Calculations on a Ga atom (bonded to 4 O; 2.77 Å from the defect) at interstitial H (charge +1; as a hydroxyl; nearest metals Zn at 2.4 Å, Ga at 2.4 Å, In at 2.4 Å, Ga at 2.8 Å and In at 2.8 Å) in a-In–Ga–Zn–O with cation ratio In:Ga:Zn = 1:2:1 with r2SCAN (remark: not checked against measurements; a learned potential made the glass; without the cell's charged background, about 0.2 eV higher per unit of positive charge; with the core hole its sign may differ) yield an initial-state ΔBE(Ga 1s) vs. the Ga mean in the defect-free film of -0.25 eV and an initial-state Ga 1s core-level binding energy shift relative to the same atom in the defect-free structure of 0.18 eV. With HSE06, we obtain for Si on N's site next to a vacancy of N in beta-Si3N4 [P63/m] (charge -3, spin 1/2, on the N site with 3 Si at a mean 1.74 Å and the N site with 3 Si at a mean 1.74 Å, about C1 symmetry, nucleus: Si with 3 N at 1.85 to 1.90 Å and 1 Si at 2.34 Å, with the most spin) (remark: the isotropic part lacks core polarization) a ²⁹Si isotropic hf coupling (A$_{xx}$ + A$_{yy}$ + A$_{zz}$)/3 of -334 MHz and a ²⁹Si dipolar hyperfine coupling T (A∥ = a$_{iso}$ + 2T) of -17.3 MHz. With PBEsol + Landauer transport, we obtain for the fcc Cu(001) / Si-terminated fluorite CoSi2(001) junction (listed from the bottom up, matched at 9:4 surface cells, strained by up to 0.5%, close-packed rows parallel) (remark: the same calculation in r2SCAN missed its lab check on sharp joins of pure metals; an idealized interface; a lower structure may exist) a specific resistance of 1.53 fΩ m², a 1 − T̄ for electrons incident from the lower Cu (T̄ = mean transmission probability) of 65.8 %, an average reflection probability of electrons arriving from the overlying CoSi$_2$ of 50.7 % and an area-normalized Landauer conductance of 0.3814 ×10¹⁵ S/m². With r2SCAN-D4//ωB97X-D3(BJ), we obtain for the gas-phase dissociative ionization e⁻ + Si(iPr)Cl2 → Si(iPr)Cl + Cl⁺ + 2 e⁻ (remark: not checked against measurements) a thermochemical threshold at 0 K of 16.77 eV. Calculations on the reaction In* + 3 F* + Zn(C2H5)2(g) → In vacancy + InF2(C2H5)(g) + ZnF(C2H5)(g) at a top In atom (originally bonded to 6 F) on (01$\bar{1}$2)-oriented InF$_3$ surface (surface area of 1.17 nm² per cell) with rev-vdW-DF2//r2SCAN+rVV10 (remark: r2SCAN+rVV10 missed its lab check on which materials etch) yield a total reaction energy per atom removed of 3.38 eV. With r2SCAN, we obtain for vacancy-mediated migration of Ag in orthorhombic titanium disilicide (TiSi$_2$) [Fddd] (Si-site species + V_Si pair, cell setting a < b < c, chemical-potential range cut off by elemental precipitation or spontaneous vacancies, stability against other compounds not imposed) (remark: this method missed its lab check; diffusion in real samples may be far faster) an activation energy of diffusion with equilibrium vacancies, Ti-rich of 2.07 eV and an activation energy of diffusion with equilibrium vacancies, Si-rich of 2.86 eV. With r2SCAN, we obtain for an O atom (bonded to 1 Ga and 3 Zn; 3.32 Å from the defect) at an O vacancy (charge +2; the missing O was bonded to 1 In, 2 Ga and 1 Zn; nearest metals In at 2.3 Å, Zn at 2.3 Å, Ga at 2.4 Å, Ga at 2.7 Å and Ga at 2.9 Å) in amorphous InGaZnO$_4$ (remark: not checked against measurements; a learned potential made the glass; includes a lasting rearrangement of the glass; without the cell's charged background, about 0.2 eV higher per unit of positive charge; with the core hole its sign may differ) an initial-state ΔBE(O 1s) vs. the O mean in the defect-free film of -0.01 eV and an initial-state O 1s core-level binding energy shift relative to the same atom in the defect-free structure of -0.47 eV. With harmonic transition-state theory on rev-vdW-DF2, we obtain for the decomposition of adsorbed Si$_2$Cl$_6$ to adsorbed SiCl$_2$SiCl$_3$ and adsorbed Cl on silicon-terminated TiSi(210) (indexed with b < c < a) (remark: this method missed its lab check on barriers; DFT didn't follow the whole path; the saddle is mainly another motion than the bond's breaking) a log10 k$_{fwd}$ (s⁻¹) at 200 °C of 11.7, a log10 k$_{fwd}$ (s⁻¹) at 300 °C of 11.8, a log10 k$_{fwd}$ (s⁻¹) at 400 °C of 11.9, a common logarithm of the rate constant of the back reaction in s⁻¹ per site, at 300 °C and unit coverages of -4.5 and a log10 of the reactive sticking probability at 300 °C of 0.0. With r2SCAN, we obtain for an O atom (bonded to 1 In and 3 Zn; 3.84 Å from the defect) at interstitial H (charge -1; as a hydroxyl; nearest metals Zn at 2.7 Å, In at 2.7 Å, In at 2.8 Å, Zn at 2.8 Å and In at 3.0 Å) in non-crystalline In-Zn oxide of metal composition In:Zn = 1:1 (remark: such values missed their lab check; a learned potential made the glass; it may ionize in a larger cell; metals trap two of the electrons, and in HSE06 such forms are almost never as stable as charge +1; includes a lasting rearrangement of the glass) a ¹⁷O quadrupolar coupling constant C_Q of -1.71 MHz and an EFG asymmetry parameter η of 0.62. Calculations on aniline adsorbed on OH-terminated a-WO$_3$ (4.1 OH/nm²) as a model for tungsten native oxide (1.46 nm² surface unit cell, gas-phase pressure of 10 Pa) with transition-state theory on ωB97M-V//r2SCAN+rVV10 (remark: not checked against measurements; one patch of a glass that a learned potential made) yield a log10 of the equilibrium site occupancy (fraction of sites) by the intact molecule at 250 °C, neglecting reactions of -4.0. With rev-vdW-DF2//r2SCAN+rVV10, we obtain for the reaction Ge2H6 → GeH3* + GeH3* on Ge(100)-2×1:H, with a single H on every dimer atom (A = 1.28 nm² per cell) (remark: not checked against measurements) an energy of the adsorbed products relative to the separated reactants of -0.23 eV. With DD-RSH-CAM, we obtain for B on Si's site in zinc-blende GeSi [F-43m] (remark: this method missed its lab check) a maximum stable charge state, q$_{max}$ of 0.00 e and a minimum stable charge q$_{min}$ of -1 e. Calculations on Sn on La's site in hexagonal La2O3 [P-3m1] (charge -1, atom: O with 5 La at 2.41 to 2.85 Å, 3.1 Å from the defect) with r2SCAN yield a ground-state q$_{Bader}$(O) of -1.41 e and a Δq$_{Bader}$(O) relative to the pristine bulk of 0.03 e. Calculations on the reaction [C4H9S]* + MoO2Cl2 → Cl* + [C4H9S]MoO2Cl at a full inhibitor layer of butanethiol (bound by BuSH → C4H9S* + ½ H2; 6.1 per nm²) on Co (0001), bare (1.47 nm² surface unit cell, gas-phase pressure of 10 Pa) with transition-state theory on optB88-vdW//r2SCAN+rVV10 (remark: not checked against measurements; from a constrained structure, not a true saddle; the top may be a constrained point on the way into the layer; with estimated vibrations) yield an Arrhenius activation energy of the reaction from the adsorbed state at 400 °C of 2.75 eV, a log10 of the surface reaction rate constant relative to the adsorbed state, k in s⁻¹, T = 400 °C of -8.5, a log10 of the back-reaction rate constant in s⁻¹ at 400 °C of 3.7 and a log10 of the reactive sticking probability at 400 °C of -21.7. With detailed balance with unit sticking on optB88-vdW//rev-vdW-DF2, we obtain for adsorbed CH$_3$NCH$_2$ on the Ru/Si-terminated (110) surface of CsCl-type RuSi (remark: the same calculation in rev-vdW-DF2 missed its lab check on binding energies) a log10(k$_{des}$/s⁻¹) at 200 °C of 5.8, a log10(k$_{des}$/s⁻¹) at 300 °C of 8.0 and a log10(k$_{des}$/s⁻¹) at 400 °C of 9.4. Calculations on Al(CH3CH(CH3)O) adsorbed on Al-terminated γ-TiAl(110) with r2SCAN+rVV10//rev-vdW-DF2 (remark: the same calculation in rev-vdW-DF2 missed its lab check; the slab's lower magnetic state isn't used) yield a formation energy relative to Al(s), CH$_4$(g), H$_2$O(g) and H$_2$(g) of 0.62 eV. Calculations on one impact of a neutral 15 eV Ar atom on rearranged form of amorphous SiO2 with F (incident along the normal, aimed at a point 0.1 Å from the middle of the widest gap between the top atoms, on a line that passes 1.84 Å from F 0.5 Å below the top and 1.56 Å from O 1.2 Å below the top, slab at 0 K) with r2SCAN molecular dynamics (remark: not checked against measurements; the total energy wasn't well conserved; one trajectory, not a mean; a learned potential made the glass) yield a kinetic energy of the scattered Ar of 0.40 eV and a kinetic energy of reflected argon normalised to its impact energy (E/E$_0$) of 2.6 %. Calculations on I on As's site in zinc-blende GaAs [F-43m] (charge +2, no free-carrier scattering, 1e20 defects/cm³) with r2SCAN + T-matrix and Boltzmann transport (remark: this method missed its lab check on dopants that give free carriers; the defect's scattering is probably a little low) yield a phonon thermal conductivity k$_{ph}$ at 300 K for a Casimir length of 20 nm of 5.43 W/m-K, a phonon thermal conductivity k$_{ph}$ at 300 K for a Casimir length of 100 nm of 9.92 W/m-K and a phonon thermal conductivity k$_{ph}$ at 300 K for a Casimir length of 1000 nm of 16.1 W/m-K. Calculations on an extra Au atom in amorphous W2C (relaxed from the largest voids, mean over sites) with PBEsol on r2SCAN geometries (remark: not checked against measurements; a learned potential made the glass; the glass settled further at some sites) yield a heat of solution relative to bulk Au of 1.94 eV. Calculations on the gas-phase dissociation Hdmae⁺ → NMe2⁺ + CH2CH2OH (parent molecule: 2-dimethylaminoethanol) with ωB97M-V//ωB97X-D3(BJ) (remark: not checked against measurements; a ground state's spin is unsure; the ion is taken intact, though it has a lower isomer) yield a dissociation energy D_0 of 4.62 eV. With RPBE//rev-vdW-DF2, we obtain for the reaction CCHOH* → CCHO* + H* on Ir(111) (remark: not checked against measurements) a reaction energy with each species adsorbed separately of 0.13 eV. Calculations on the oxidation of Ge(OH)$_2$F–SiH$_3$ (SiGe model cluster) at the Ge–Si bond by CH3COOOH(aq) (3 additional explicit water molecules, 1 M etchant, stepwise oxidation) with ωB97M-V/C-PCM//B3LYP-D4 (remark: this method missed its lab check) yield a Gibbs free energy of the reactant complex relative to the separated reactants at 25 °C of 12.3 kJ mol⁻¹, a Gibbs free energy change for forming the intermediate adduct from the separated reactants at 25 °C of 44.4 kJ mol⁻¹, a Gibbs free energy of TS2 (Si–O bond formation, Ge–Si and O–O bond cleavage, H transfer) relative to the separated reactants at 25 °C of 77.4 kJ mol⁻¹ and a ΔG(separated reactants → product complex) at 25 °C of -418.5 kJ mol⁻¹. Calculations on orthorhombic BaNi$_2$P$_4$ (r2SCAN-optimized geometry with lattice parameters a < b < c) with LAK + Boltzmann transport with a constant mean free path (remark: the same calculation in r2SCAN missed its lab check) yield an ordinary Hall coefficient R$_0$ at 295 K in a weak field parallel to a (negative for electron-like carriers) of 3.20 ×10⁻¹⁰ m³/C, an ordinary Hall coefficient for B ∥ b and ω$_{cτ}$ ≪ 1 at 295 K (R$_H$ < 0 for electrons) of 7.19 ×10⁻¹⁰ m³/C, an ordinary weak-field Hall coefficient at 295 K with the field along the c axis (negative for electron-like carriers) of 3.97 ×10⁻¹⁰ m³/C and a direction-averaged ordinary low-field Hall coefficient R$_H$ at 295 K (negative for electrons) of 4.79 ×10⁻¹⁰ m³/C. With r2SCAN, we obtain for As substituting for Si in 4H-carborundum (lattice site of multiplicity 2 and Wyckoff letter a, bonded to 4 C, bond lengths averaging 1.88 Å) a Bader charge on As for defect charge state q = +1 of 1.41 e. Calculations on a substitutional N dopant complexed with a substitutional Se dopant in elemental silicon-I (trigonal C_3v center, charge q = +1) with PBEsol at r2SCAN's lattice yield a mean N–Si distance over 3 neighbors of the defect N atom in a 64-site cell of 1.840 Å. Calculations on HfO$_2$ with the monoclinic P21/c structure and dual cation substitution by Y (6.25%) and Ta (6.25%) (stress-free, Hf$_{28}$Y$_2$Ta$_2$O$_{64}$ SQS supercell, one configuration) with r2SCAN+rVV10 (remark: not checked against measurements) yield a relative energy (polar Pca2_1 phase = 0) of -36.8 meV per formula unit. Calculations on SrTiO$_3$ in the perovskite structure with 4 La and 4 Ga substituting for Sr and Ti, respectively, per 8 f.u. (SG P1, 1 SQS cell, unstressed, pc axes a ≤ b ≤ c) with r2SCAN+rVV10 (remark: not checked against measurements; omits the quantum motion that keeps real SrTiO3 non-polar; includes local shifts around the defects) yield a mean Ti polar displacement along the a axis of 0.014 Å, an average b-axis polar displacement of titanium atoms of 0.012 Å and a c component of the average Ti polar displacement of 0.012 Å. Calculations on S substituting for O in monoclinic zirconium(IV) oxide (O site type: 3 × Zr at mean 2.09 Å, spin polarization 1 μB at q = +5 and 0 μB at q = +4, metastable minimum used for q = +4) with HSE06 (remark: it has rearranged away from the named sites; one charge is never the lowest (negative U); an unsure charge correction; the host also self-traps holes; such energies were too low in their lab check) yield an E$_{opt}$ (vertical), hole photoionization to the valence band from charge +5 of 1.76 eV. Calculations on the aqueous cleavage of the Si-H bond of Si(SiH3)(PH2)(OH)-H (a cluster model of silicon with phosphorus) by HF2⁻ (explicit solvation by 3 further H2O, 1 mol dm⁻³ etchant, by an associative mechanism) with ωB97M-V/SMD//B3LYP-D4 (remark: this method missed its lab check) yield a Gibbs free energy of the reactant complex relative to the separated reactants at 25 °C of 23.7 kJ mol⁻¹, a G(TS1) − G(separated reactants) for Si–F formation at 25 °C of 54.1 kJ mol⁻¹, a Gibbs free energy change for forming the intermediate adduct from the separated reactants at 25 °C of 32.9 kJ mol⁻¹, a free energy of the second transition state (Si–H bond breaking and hydrogen transfer) with respect to the isolated reactants at 25 °C of 57.1 kJ mol⁻¹ and a ΔG(separated reactants → product complex) at 25 °C of -83.1 kJ mol⁻¹. With r2SCAN, we obtain for a Ga atom (bonded to 4 O; 3.85 Å from the defect) at an O vacancy holding two H (charge +2; as one H on metal and a hydroxyl; the missing O was bonded to 1 Ga and 3 Zn; nearest metals Ga at 1.7 Å, Zn at 2.1 Å, Zn at 2.2 Å, Zn at 2.7 Å and Ga at 3.0 Å) in a-In–Ga–Zn–O with cation ratio In:Ga:Zn = 1:3:2 (remark: such values missed their lab check; a learned potential made the glass; includes a lasting rearrangement of the glass) a C_Q(⁷¹Ga) of -15.3 MHz and an EFG asymmetry parameter η of 0.83. With r2SCAN+rVV10//rev-vdW-DF2, we obtain for the reaction Ru(cymene)* → Ru* + cymene* on Ru(10-11) (cymene: p-cymene) (remark: the same calculation in rev-vdW-DF2 missed its lab check; the path may rise further; only an estimate, as no saddle converged) an E$_a$ from the adsorbed reactant of 1.19 eV. Calculations on the reaction Mg-O + H2O → Mg-OH + H-O of one molecule with one Mg-O bond in a-MgSiO$_3$ (at one 1.97 Å bond picked for a low transition state and for a low product, with the attacked Mg bonded to 4 O, and the leaving O to 1 Si and 2 Mg at angles of 91° and 141° to the bond) with rev-vdW-DF2 on r2SCAN+rVV10 geometries (remark: the same calculation in r2SCAN+rVV10 missed its lab check on reaction energies; a learned potential made the glass; other bonds change too; the search is unsure in glasses with a metal; the attacked bond doesn't fully break) yield an energy change on reaction, starting from the free gas and the gas-free glass (negative when favoured) of -0.83 eV.